crystal & symmetry & system & theory & remark & result \\
\hline
amorphous In-Ga-Zn oxide (In:Ga:Zn = 2:1:3) & - & In atom (bonded to 6 O; 3.78 Å from the defect) at an O vacancy (charge +2; the missing O was bonded to 2 In and 2 Zn; nearest metals Zn at 2.1 Å, In at 2.3 Å, In at 2.3 Å, Zn at 2.4 Å and Zn at 3.5 Å) & LAK on r2SCAN geometries & such values missed their lab check, which had only other elements; a learned potential made the glass & QCC C_Q for In-115 357 MHz \\
amorphous In-Ga-Zn-O (In:Ga:Zn = 1:4:1) & - & O atom (bonded to 2 Ga and 1 Zn; to 2 Ga and 2 Zn without the defect; 2.22 Å from the defect) at an O vacancy (charge +2; the missing O was bonded to 2 Ga and 1 Zn; nearest metals Ga at 2.2 Å, Zn at 2.5 Å, Ga at 2.9 Å, Ga at 3.0 Å and Ga at 3.2 Å) & r²SCAN & such values missed their lab check; a learned potential made the glass; includes a lasting rearrangement of the glass & NQCC C_Q for ¹⁷O 6.11 MHz; asymmetry η$_Q$ of the quadrupole coupling tensor 0.53 \\
SiO2 on the polar faces of GaN & - & added O atom (bonded to 1 N at 1.49 Å and 1 Ga at 1.79 Å with an angle of 95°; 0.2 Å into the amorphous SiO2 from the interface at the Ga face (0001) of GaN) at a Ga dangling bond (backed by three N) with added O (charge +1; 0.3 Å into the GaN from the interface at the Ga face (0001) of GaN) in a stack & PBEsol ΔSCF on HSE06 geometries & atoms' shifts narrowly missed their lab check; one small model of the interface & O 1s binding energy shift relative to the average inside the defect-free amorphous SiO$_2$ 0.33 eV; initial-state (IS) core-level shift ΔE$_{IS}$ of O 1s, with the mean binding energy inside the defect-free amorphous SiO$_2$ taken as zero 2.02 eV; core-hole screening part of the oxygen 1s XPS peak shift from the mean position inside the defect-free amorphous SiO$_2$ layer -1.69 eV \\
gas-phase dissociative electron attachment e⁻ + LaEt2(OH) → LaEt2⁻ (rearranged) + OH & - & - & PBE0-D3(BJ)//ωB97X-D3(BJ) & not checked against measurements & thermodynamic energy threshold E$_{thr}$ at 0 K 4.67 eV \\
aqueous cleavage of the Si-C bond of SiF3-CH=CH2 (a cluster model of a low-k film, as made or after a plasma) by acid hydrolysis with H3O⁺ & - & 1 M etchant, 3 more waters treated explicitly, associative channel & PBE0-D3(BJ)/SMD//B3LYP-D4 & this method missed its lab check; the change with temperature is unreliable; probably too high, as the hydronium must stay beside the bond & log10 k (Eyring, per bond, k in s⁻¹, 80 °C, 1 M etchant) -9.7; log10 k (Eyring, per bond, k in s⁻¹, 160 °C, 1 M etchant) -7.5 \\
atomic C on the Mo(111) surface & - & 1.9 C atoms/nm², most stable site & rev-vdW-DF2 & - & maximum atomic displacement d$_{max}$ in the host 0.24 angstrom; lattice distortion energy of the host 0.53 eV \\
diamond (carbon) & - & $\mathrm{Pt_{C}}$ defect, charge -2, spin 1, about C3v symmetry, nucleus: Pt with 7 C at 1.89 to 2.52 Å, part of the defect and with the most spin & HSE06 & transition-metal guests' couplings missed their lab check; the ground state is unsure; much of the isotropic part may be the PAW potential's error; the orbital term is left out, and may be large & smallest-magnitude principal ¹⁹⁵Pt HFCC -217 MHz; middle-magnitude principal ¹⁹⁵Pt HFCC -217 MHz; platinum-195 hyperfine interaction principal value of largest magnitude -914 MHz; core-polarisation contribution to the ¹⁹⁵Pt Fermi-contact hyperfine constant -382 MHz \\
niobium nitride (NbN) & P$\bar{6}$m2, No. 187 & Hf diffusion via vacancies, on the Nb sublattice, in a pair with one Nb vacancy & PBEsol on r2SCAN geometries & not checked against measurements; activation energies built on it missed their lab check & migration energy in the (001) plane 3.14 eV; upper bound on the migration barrier for three-dimensional diffusion 3.31 eV; E$_{saddle}$,max (solute hops) − E$_{min}$ (solute–vacancy pair) 2.67 eV \\
α-cristobalite SiO$_2$(101) surface with 4.9 single silanol groups per nm² & - & C atom (in CH3Cl3W; bonded to 3 H and W) of the adsorbed product of the step O-WCl4* + AlMe3 → O-WMeCl3* + AlMe2Cl (earlier: WCl5 binds at O-H and loses Cl as HCl), surface coverage 0.61 nm⁻² & HSE06 ΔSCF on r2SCAN+rVV10 geometries & not checked against measurements; the product may have lower forms & ΔBE(C 1s) vs. C bonded to 3 H and Al in AlMe3(g) 0.14 eV \\
ordered Ga$_{0.75}$Al$_{0.25}$P & P$\bar{4}$3m, No. 215 & $\mathrm{Pd_{Al}}$ defect, chemically ordered alloy & r2SCAN with HSE06 band edges & - & zero-phonon line energy E$_{ZPL}$ for capture of an electron by the defect with charge 0 1.34 eV; Franck-Condon shift d$_{FC}$ for capture of an electron by a center of charge 0 0.20 eV; avg. phonon energy (e⁻ capture at q = 0) 29 meV; Huang–Rhys factor (lower bound) for electron capture in the 0 charge state 6.9; classical nonradiative multiphonon (NMP) barrier for electron capture in charge state 0 1.66 eV; FWHM at 300 K of the luminescence from electron capture by a centre of charge 0 0.25 eV \\
ZrSiO4 & I41/amd & interstitial Pt, in the growth that favours it most, with chemical potentials relative to the elements of 0 eV for Pt & r2SCAN with HSE06 band edges & a lower state may be missing; not checked against measurements & formation energy at the VBM for charge state +2 0.48 eV; formation energy at the VBM for charge state +1 3.34 eV; formation energy at the VBM for charge state 0 6.26 eV; formation energy at the VBM for charge state -1 11.72 eV; formation energy at the VBM for charge state -2 16.11 eV; formation energy at the VBM for charge state -3 22.36 eV \\
Au substituted at the Nb position in non-crystalline Ni$_{60}$Nb$_{40}$ & - & sample mean, one value per site & RPBE on r2SCAN geometries & not checked against measurements; a learned potential made the glass; only 2 sites gave a value & substitutional energy with respect to bulk gold and bulk niobium 0.13 eV \\
m-hafnium oxide & - & $\mathrm{Ti_{Hf}}$-$\mathrm{Va_{O}}$ associate, charge-state-specific ground-state geometry & HSE06 & not checked against measurements & relaxation volume at charge +1, Fermi level at the top of the valence band -3.2 Å3; V$_{rel}$ (q = +1, E$_F$ = CBM) -3.1 Å3 \\
zirconium diboride (ZrB$_2$) & P6/mmm, No. 191 & Mn diffusion via vacancies, on the Zr sublattice, in a pair with one Zr vacancy & RPBE on r2SCAN geometries & the same calculation in r2SCAN missed its lab check; may not be converged with the cell's size & Q at fixed vacancy concentration 4.80 eV \\
adsorbate-free cubic-phase TaN(100) with structural distortion & - & N atom (bonded to 3 C, and to Ta of the surface) of intact adsorbed NMe3, surface coverage 0.65 nm⁻² & r2SCAN on r2SCAN+rVV10 geometries & the thin slab distorts; the surface is metastable, as it has a lower form; the hole is probably overscreened in this small cell & N Bader charge (core-hole state, incl. hole charge) -1.14 e; gain in QTAIM electron population of the adsorbate due to the core hole (exaggerates the charge transfer) 0.35 \\
ordered Mg$_{0.75}$Cd$_{0.25}$Te & P$\bar{4}$3m, No. 215 & $\mathrm{Sn_{Mg}}$ defect, chemically ordered alloy & r2SCAN+rVV10 & - & net atomic charge of Sn from Bader analysis, defect charge state +2 0.88 e; net atomic charge of Sn from Bader analysis, defect charge state +1 0.77 e; net atomic charge of Sn from Bader analysis, defect charge state 0 0.71 e \\
the aqueous oxidation of the Si-As bond of SiH2(OH)-AsH2 (a cluster model of arsenic-doped silicon) by peracetic acid & - & 3 further explicit waters, etchant at 1 mol/L, an alternative to the lowest path found, multistep oxidation & ωB97M-V/C-PCM//B3LYP-D4 & this method missed its lab check & Gibbs free energy barrier at 25 °C (largest rise from the reactants or any preceding minimum) 102.2 kJ/mol \\
gaseous Ge(SH)3 & - & name: tris(sulfanyl)germanium & G0W0@ωB97X-D3(BJ)//ωB97X-D3(BJ) & not checked against measurements & vertical ionization energy from occupied level 13 (counted from the HOMO, degenerate levels as one) 22.5 eV; vertical ionization energy from occupied level 14 (counted from the HOMO, degenerate levels as one) 23.4 eV \\
bare TiN(100) & - & Si atom (in I3Si; bonded to 3 I, and to Ti of the surface) of reacted SiI4 (split into I3Si (on Ti) and I (on Ti)), coverage 0.86 per nm² & r2SCAN+rVV10 & other products may be lower & shortest Si–I bond length 2.48 angstrom; largest bonded Si–I distance 2.60 angstrom; adsorbate–surface Si–Ti bond length 2.62 angstrom; height relative to the topmost heavy atom of the surface before adsorption 2.5 angstrom \\
Mg on Ga's site near the interface of amorphous Al2O3 on β-Ga2O3(-201) & - & 2.2 Å into β-Ga$_2$O$_3$ from interface 1 & TASK & one site in one model; the same calculation in HSE06 missed its lab check & (0/-1) charge-state transition level above the valence-band edge of β-Ga$_2$O$_3$ 0.07 eV \\
aluminum nitride (AlN) & - & $\mathrm{Zr_{Al}}$-$\mathrm{H_{i}}$ associate, in the q = 0 charge state & r²SCAN & such values missed their lab check, which had only other elements & Al 2p binding-energy shift from the defect-free crystal in the initial-state approximation (average of 2 atoms 2.3 Å from the defect center) -0.04 eV; Al 2p binding-energy shift from the defect-free crystal in the initial-state approximation (average of 2 atoms 2.8 Å from the defect center) 0.11 eV; initial-state shift in Al 2p core-electron binding energy (ΔCEBE) from its perfect-crystal value, for a single atom 3.3 Å from the defect center 0.05 eV; initial-state shift in Al 2p core-electron binding energy (ΔCEBE) from its perfect-crystal value, for a single atom 3.5 Å from the defect center -0.03 eV; initial-state shift in Al 2p core-electron binding energy (ΔCEBE) from its perfect-crystal value, for a single atom 4.5 Å from the defect center -0.23 eV; initial-state shift in Al 2p core-electron binding energy (ΔCEBE) from its perfect-crystal value, for a single atom 4.7 Å from the defect center -0.16 eV \\
molybdenum phosphide (MoP) & P$\bar{6}$m2, No. 187 & $\mathrm{Ge_{P}}$ defect & r²SCAN & not checked against measurements & dissolution energy of Ge with elemental bulk Ge and P as reference states 1.34 eV \\
elementary step SiH$_3$CH$_3$* → CH$_3$* + SiH$_3$* on the Si-terminated tetragonal MoSi$_2$(112) slab bearing 8.1 Cl per nm² & - & lateral cell area: 1.24 nm² & rev-vdW-DF2 & this method missed its lab check on clean surfaces' barriers; the layer has a lower arrangement that the search missed; the surface itself rearranges; the layer rearranges into a higher form than its reference, and a lower one may exist; may include a further rebuilding of the surface & transition-state level on the energy profile, with the gas-phase reactant as zero 2.23 eV; change in apparent activation energy relative to the clean surface, both measured from the gas phase 1.30 eV \\
gaseous TaCl5(OH2) & - & name: aquapentachlorotantalum & G0W0@ωB97X-D3(BJ)//ωB97X-D3(BJ) & not checked against measurements & vertical ionization energy from occupied level 13 (counted from the HOMO, degenerate levels as one) 17.8 eV; vertical ionization energy from occupied level 14 (counted from the HOMO, degenerate levels as one) 21.2 eV; vertical ionization energy from occupied level 15 (counted from the HOMO, degenerate levels as one) 24.6 eV; vertical ionization energy from occupied level 16 (counted from the HOMO, degenerate levels as one) 25.3 eV; vertical ionization energy from occupied level 17 (counted from the HOMO, degenerate levels as one) 34.7 eV \\